Simulation summary

MgW4Ir5 [#123], (110) slab, 5.9-Å-thick slab
functional: HISS
remark: doubtful
electronic DOS in a window of about ±0.2 eV centered on the Fermi energy: 0.477 states/eV per atom

LaYRhCu [#216], (110) slab, 12.3-Å-thick slab
functional: HSE06
electronic DOS in a window of about ±0.2 eV centered on the Fermi energy: 0.624 states/eV per atom

TiFe2Rh, (110) film, about 8 Å thick, with Os for the outermost Fe
functional: PBEsol
electronic DOS in a window of about ±0.2 eV centered on the Fermi energy: 0.956 states/eV per atom
spin polarization near EF: -7.85 %
largest on-site spin moment: 2.670 μB

V3W2Mo3 [#71]
functional: vdW-DF3-opt2
electronic DOS in a window of about ±0.2 eV centered on the Fermi energy: 0.547 states/eV per atom

Nb3WMo2 [Imma], (001) surface, 6.8 Å film
functional: PBEsol
electronic DOS in a window of about ±0.2 eV centered on the Fermi energy: 1.112 states/eV per atom

Ta2MoMn [#123], (110) slab, 4.4-Å-thick slab
functional: HSE06
electronic DOS in a window of about ±0.2 eV centered on the Fermi energy: 0.669 states/eV per atom
spin polarization near EF: -43.91 %
largest on-site spin moment: 3.802 μB

Ba2Sr3Pd [#71], (100) slab, 8.8-Å-thick slab
functional: r2SCAN+SOC
electronic DOS in a window of about ±0.2 eV centered on the Fermi energy: 0.955 states/eV per atom

Ca2AgAuAs2, (11-20)-oriented film, ~9 Å thick, outermost Ag replaced by Hg
functional: BEEF-vdW
electronic DOS in a window of about ±0.2 eV centered on the Fermi energy: 0.366 states/eV per atom

TiNbMoAl [#99], (110) slab, 4.6-Å-thick slab
functional: r2SCAN+D3(BJ)-ATM+SOC
electronic DOS in a window of about ±0.2 eV centered on the Fermi energy: 1.165 states/eV per atom

CrRh2 [#194], (10-10) slab, 6.9-Å-thick slab
functional: PBEsol
remark: doubtful
electronic DOS in a window of about ±0.2 eV centered on the Fermi energy: 1.171 states/eV per atom
spin polarization near EF: 2.59 %
largest on-site spin moment: 2.037 μB

Ti4MoC4 [#87]
functional: r2SCAN+SOC
electronic DOS in a window of about ±0.2 eV centered on the Fermi energy: 0.435 states/eV per atom

Ca2LaZn3 [#123]
functional: HSE06
electronic DOS in a window of about ±0.2 eV centered on the Fermi energy: 0.661 states/eV per atom